When Ru3WHf2Si3 (space group Amm2, no. 38) is calculated with PET-OMat-S (machine-learned potential), the mean atomic volume is 15.2 Å³ per atom.

We ran B3LYP on PbCaK2Br6 (space group Fm-3m, no. 225) and found that its mean atomic volume is 41.2 Å³ per atom.